Computed values

Cu4Hf3Rh4Zn4Zr (I222, No. 23) by GGA-PBEsol => volume 14.7 Å³/atom